First-principles data

Task: estimate the HSE06-D3//r²SCAN+rVV10 result for Sn(NMe2)4 adsorbed on bare GaN(10-10) (coverage 1.01 × 10¹⁴ cm⁻², molecular state) (remark: not checked against measurements).
Answer: adsorption energy (negative if bound) -4.90 eV

Task: estimate the r²SCAN result for an O atom (bonded to 2 In and 1 Ga; 2.83 Å from the defect) at an O vacancy (charge 0; the missing O was bonded to 1 In and 2 Ga; nearest metals In at 1.8 Å, Ga at 1.8 Å, Ga at 2.7 Å, Ga at 3.0 Å and In at 3.6 Å) in amorphous In-Ga oxide (In:Ga = 2:1) (remark: such values missed their lab check; a learned potential made the glass; the structure isn't a minimum in HSE06; it may ionize in a larger cell).
Answer: quadrupole coupling C_Q of ¹⁷O 5.36 MHz and field-gradient asymmetry η 0.40

Q: What does GGA-PBEsol give for Cu diffusion along the coincidence interface of Ru(0001) with N-terminated wurtzite AlN(000-1) (matched at 4:3 surface cells, rotated by 30°, AlN strained by 0.5% and 0.5%) (remark: the same calculation in r2SCAN missed its lab check; an idealized interface)?
A: The activation energy including any defect formation (along [2-1-10]) is 3.29 eV, the activation energy including any defect formation (along [01-10]) is 3.29 eV, the activation energy in the easiest direction minus the bulk's is -1.73 eV and the activation energy in the easiest direction minus the bulk's, plus the segregation energy is -2.41 eV.

Q: What does r²SCAN-D4/SMD//B3LYP-D4 give for the aqueous-phase reaction between SiF3(SbH2) and H2O forming SiF3(OH) and SbH3 (in pure water, 1 M undissociated molecules, continuum solvation only) (remark: checked against only a few measurements)?
A: The Gibbs energy of reaction at 25 °C is -85.8 kJ/mol.

Q: What does HSE give for a Mg_Si-P_Si pair in beta-silicon nitride (charge 0, spin 1/2, about C1 symmetry, nucleus: P with 4 N at 1.57 to 1.69 Å, part of the defect, 3.56 Å from the atom with the most spin)?
A: The net spin on the atom (in its Voronoi cell) is 0.001 electrons and the net d spin on the atom (in its PAW sphere) is 0.001 electrons.

Task: estimate the r²SCAN+rVV10//rev-vdW-DF2 result for CH3CH2C(a) → CH3CHC(a) + H(a) on the Ir(100) facet (remark: the same calculation in rev-vdW-DF2 missed its lab check).
Answer: activation barrier from the adsorbed reactant 0.66 eV

Task: estimate the r²SCAN result for the bcc Mo Σ13 (510)[001] symmetric tilt grain boundary containing Y (solute at the Mo site with the most free volume, 1 atom per 0.76 nm²) (remark: this method missed its lab check).
Answer: segregation energy from a substitutional site in bulk Mo (negative if bound) -2.25 eV

Task: estimate the ωB97X-D3(BJ) result for the gas-phase reaction MoO2(acac)2 + SiH4 ⟶ Mo(SiH3O)(acac)2(OH), an addition (acac: acetylacetonate).
Answer: H-Si distance (broken bond, in the product) 4.85 Å, H-Si Mayer bond order (broken bond, in the product) 0.00, H-O distance (new bond in the product) 0.97 Å, H-O Mayer bond order (new bond in the product) 0.94, Si-O distance (new bond in the product) 1.64 Å and Si-O Mayer bond order (new bond in the product) 1.11

Task: estimate the LAK on r²SCAN geometries result for a Ga atom (bonded to 4 O; 3.64 Å from the defect) at an O vacancy holding one H (charge +1; as H on metal; the missing O was bonded to 2 In and 1 Ga; nearest metals Ga at 1.7 Å, In at 2.2 Å, In at 2.3 Å, In at 3.6 Å and In at 3.7 Å) in amorphous In-Ga mixed oxide with a molar In-to-Ga ratio of 1:1 (remark: such values missed their lab check; a learned potential made the glass; the sign means little, as η is near 1).
Answer: quadrupole coupling C_Q of ⁷¹Ga -19.0 MHz

Q: What does B3LYP-D4/C-PCM give for the intermediate in the aqueous cleavage of the Ge-O bond of GeH(GeH3)2-OH (a cluster model of germanium) by water (3 further explicit waters, in pure water, associative path; at this point: adduct)?
A: The Ge-O distance (bond to the leaving group) is 2.198 Å.

Task: estimate the HSE06 on r²SCAN geometries result for gallium antimonide (GaSb) in F-43m, no. 216 (under uniaxial strain perpendicular to (100), in-plane lattice parameters fixed) (remark: not checked against measurements; a rough estimate, from a coarse k-mesh).
Answer: ideal strength in uniaxial strain (estimated at r2SCAN's peak strain) 14.0 GPa

Q: What does PBEsol ΔSCF on r²SCAN+rVV10 geometries give for an N atom (bonded to 2 C and Hf, and to Hf of the surface; one of 2 alike) of intact adsorbed HfCp(NMe2)3 on amorphous HfO2 surface with F at an areal density of 6.7 atoms/nm² (surface coverage 0.84 nm⁻²) (remark: not checked against measurements; one small patch, and a learned potential made the glass; the surface is metastable, as it has a lower form)?
A: The core-level N 1s binding-energy shift (relative to N bonded to 2 C and Hf in gaseous HfCp(NMe2)3, a mean over 3 such atoms) is 0.94 eV.

Q: What does LC-ωPBE-D3(BJ)/SMD//B3LYP-D4 give for HCl-induced splitting of ScCl2(H2O)-OSc(OH)2(H2O) (Sc2O3 model cluster) at its Sc–O bond under aqueous conditions (reactants plus 3 explicit H2O, preformed etchant complex conc. 1 M, incoming group attaches to the metal first) (remark: this method missed its lab check; the metal has fewer neighbors than in many solids, so may react far more easily than its film; the metal may hold too few waters; ωB97M-V's barriers on metals are below measured ones; forms with a further bridge, which can be much lower, were left out)?
A: The Gibbs energy barrier at 25 °C (largest rise from the reactants or any minimum reached first) is 58.5 kJ/mol and the log10 of the Eyring rate per bond in s⁻¹ (25 °C, 1 mol/L of preassociated etchant) is 2.5.

Task: estimate the TASK on r²SCAN geometries result for InGaZnO4 (R3m) with Sc on 6.25% of the Ga sites (7.7×10²⁰ cm⁻³) (crystal with Ga and Zn in separate layers, periodic array of neutral dopants, at the undoped r2SCAN lattice, no spin-orbit coupling) (remark: the same calculation in HSE06 missed its lab check).
Answer: theoretical change in the band gap on doping (between the host-like band edges) 0.077 eV

Q: What does PBE0-D3(BJ)//ωB97X-D3(BJ) give for the pre-reaction complex of the gas-phase ligand exchange Sc(CH3)Br2 + Al(CH3)3 → Sc(CH3)2Br + Al(CH3)2Br (singlet spin state) (remark: not checked against measurements)?
A: The enthalpy at 298 K relative to the separated reactants is -173.1 kJ/mol.

Q: What does r²SCAN-D4//ωB97X-D3(BJ) give for the gas-phase dissociative ionization e⁻ + BMe3(PMe3) → BMe3 + PMe3⁺ + 2 e⁻ (remark: not checked against measurements)?
A: The thermochemical threshold energy at 0 K is 8.26 eV.

Task: estimate the ωB97M-V/C-PCM//B3LYP-D4 result for the aqueous reaction Zr(OH)3-OSi(OH)3 + HCl (Zr–O cleavage, Zr silicate cluster model) (reactants plus 3 explicit H2O, preformed etchant complex conc. 1 M, incoming group attaches to the metal first) (remark: this method missed its lab check; includes the metal's uptake of water; the metal may hold too few waters; forms with a further bridge, which can be much lower, were left out).
Answer: Gibbs energy of the second transition state relative to the separated reactants (2 H transfers, 25 °C) -66.5 kJ/mol

Task: estimate the r²SCAN-D4/SMD//B3LYP-D4 result for the aqueous oxidation of the Si-Si bond of SiF3-Si(GeH3)3 (a cluster model of SiGe) by HO2⁻ (3 further explicit waters, etchant at 1 mol/L, a second alternative to the lowest path found, multistep oxidation) (remark: this method missed its lab check; rough, as a constrained structure stands in for a saddle).
Answer: Gibbs energy barrier at 25 °C (largest rise from the reactants or any minimum reached first) 29.5 kJ/mol

Task: estimate the RPBE on rescaled r²SCAN geometries result for a freestanding (110) thin film (t = 1.01 nm) of triniobium aluminide (Nb3Al) in Pm-3n, no. 223 (slab of 11 atomic layers cleaved to leave Nb 0.92 Å above the underlying Al plane on each face) (remark: functionals differ widely on its moments).
Answer: largest atomic magnetic moment 0.00 μB

Q: What does ωB97M-V/SMD//B3LYP-D4 with no outer waters give for the aqueous conversion of [Mn(C2H3O2)(OH)(H2O)4] (distorted octahedral, sextet, ligand bound by 1 carboxyl O) to [Mn(C2H3O2)(OH)(H2O)3] (trigonal bipyramidal, sextet, ligand bound by 1 carboxyl O) (balanced by liquid water; ligand, in any protonation state: acetate) (remark: not checked against measurements)?
A: The standard Gibbs energy change at 25 °C is -9.2 kJ/mol.

Q: What does PBEsol on HSE06 geometries give for a La_Zr-H_i pair in ordered Hf0.5Zr0.5O2 in Pc, no. 7 (polar orthorhombic phase, Hf and Zr in alternate (001) planes, charge +1, spin 1/2, about C1 symmetry, nucleus: Hf with 7 O at 2.02 to 2.34 Å, 2.08 Å from the atom with the most spin) (remark: a lower, rearranged state exists; the isotropic part lacks core polarization)?
A: The isotropic ¹⁷⁷Hf hyperfine coupling a is -16.3 MHz and the axial ¹⁷⁷Hf hyperfine coupling b (A∥ = a + 2b) is -0.73 MHz.

Q: What does GGA-PBEsol give for the band of the twist of CH2 bonded to C and N (mixed with the wag of CH2 bonded to two C; the higher in wavenumber of 2 such; one mode per cell) at the reacting site after the step O-H* + SiMe3(NC4H8) → O-SiMe2(NC4H8)* + CH4 on α-cristobalite SiO2(101) with 4.9 single silanols per nm² (1.6 nm² cell) (remark: not checked against measurements; the product may have lower forms)?
A: The infrared intensity (per cell, field normal to the surface) is 0.8 km/mol.

Q: What does r²SCAN+rVV10 give for the reaction F* + BF2* → BF3 (ligand's removal by a reducing agent's fragment; following BF3 → BF2* + F*; the grafted B is bonded to two Cu of the surface) on uncovered Cu(111) surface (0.88 nm² surface cell)?
A: The Bader charge of the reacting B atom at the transition state is 1.75 e and the Bader charge of the reacting F atom at the transition state is -0.74 e.

Task: estimate the r²SCAN+rVV10 result for an isolated slab with 6 metal-atom layers built from bulk ferroelectric Pca21 ZrO2 in the (111) orientation (polar axis c, with 1 × (OH⁻ added on the positive face and H⁺ added on the negative face), doped with 1 Ge for Zr per 46 Å² cell, dopants in the outermost cation layer at the polarization's negative face) (remark: not checked against measurements; includes a lasting rearrangement of the host).
Answer: mean effective coordination number of Ge 4.8, mean bond length of Ge 1.847 Å, mean Bader charge of Ge 2.46 e and mean change in the bond vectors far from the dopants 0.01 Å

Q: What does r²SCAN give for the Mo_Al defect in α-aluminium oxide in R-3c, no. 167 (spin-polarized, total moment 1 μB at charge state +2 and 2 μB at charge state +1) (remark: such values missed their lab check)?
A: The relaxation energy (charge +2, from the geometry of charge +1) is 1.07 eV, the Huang Rhys factor (charge +2, from the geometry of charge +1) is 13, the effective phonon energy (charge +2, along the +2/+1 configuration coordinate) is 70 meV, the relaxation energy (charge +1, from the geometry of charge +2) is 1.14 eV, the Huang Rhys factor (charge +1, from the geometry of charge +2) is 14 and the effective phonon energy (charge +1, along the +2/+1 configuration coordinate) is 69 meV.

Task: estimate the DD-RSH-CAM result for the As_Mg defect in ordered Mg0.75Cd0.25Te in P-43m, no. 215 (atomically ordered alloy) (remark: a charge may not be stable; a further charge may be stable).
Answer: lowest stable charge -3 e

Q: What does r²SCAN give for a Ga atom (bonded to 5 O; 3.66 Å from the defect) at an O vacancy holding one H (charge +1; as H on metal; the missing O was bonded to 3 In and 1 Zn; nearest metals In at 2.0 Å, In at 2.1 Å, Zn at 2.5 Å, In at 2.6 Å and Zn at 3.2 Å) in amorphous In-Ga-Zn oxide (In:Ga:Zn = 2:1:3) (remark: such values missed their lab check; a learned potential made the glass)?
A: The quadrupole coupling C_Q of ⁷¹Ga is -10.5 MHz and the field-gradient asymmetry η is 0.89.

Q: What does TASK on r²SCAN+rVV10 geometries give for HfS2 in space group P-3m1 doped to 6.2×10²⁰ cm⁻³ with Ta on the Hf sublattice (4.17% of sites) (bulk, supercell with neutral dopants, fixed undoped r2SCAN+rVV10 lattice, Wyckoff site symmetry -3m, spin-orbit coupling omitted) (remark: not checked against measurements; another form is close in energy, and other methods may prefer it)?
A: The mean energy of the majority-spin Ta d level in the conduction band (above the valence band edge) is 1.98 eV, the bottom of the majority-spin Ta d level in the conduction band (above the valence band edge) is 1.81 eV, the top of the majority-spin Ta d level in the conduction band (above the valence band edge) is 2.04 eV, the filling of the majority-spin Ta d level in the conduction band is 0.0 % and the share on Ta of the majority-spin Ta d level in the conduction band is 41 %.

Task: estimate the PBE0-D3(BJ)//ωB97X-D3(BJ) result for the gas-phase dissociation BMe3(OMe2) → BMe2(OMe2) + CH3 (remark: not checked against measurements).
Answer: bond dissociation energy at 0 K 4.05 eV

Task: estimate the DLPNO-CCSD(T)/CBS//B3LYP-D4 plus ωB97M-V/SMD solvation result for the Si–C scission in SiF3–CH=CH2 by aqueous OH⁻ (low-k film cluster model, as made or after plasma exposure) (associative pathway, 3 additional explicit waters, etchant concentration 1 mol/L) (remark: this method missed its lab check).
Answer: Gibbs energy barrier at 25 °C (largest rise from the reactants or any minimum reached first) 138.5 kJ/mol and log10 of the Eyring rate per bond in s⁻¹ (25 °C, 1 mol/L of etchant) -11.5

Q: What does rev-vdW-DF2 give for the band of the Al-O stretch of OH bonded to Al (2 modes per cell) at the reacting site after the step O-H* + MoO2Cl2 → O-MoO2Cl* + HCl on AlN(10-10) with OH and H coadsorbed one per site on all first-layer Al and N atoms respectively (cell area 0.9 nm²) (remark: the product may have lower forms)?
A: The harmonic wavenumber (intensity-weighted mean) is 752 cm-1.

Task: estimate the optB86b-vdW on r²SCAN geometries result for the Cd_i defect in titanium diboride (TiB2) in P6/mmm, no. 191 (remark: not checked against measurements; may not be converged with the cell's size; it pushes an atom of B off its site).
Answer: solution energy (against bulk Cd) 12.78 eV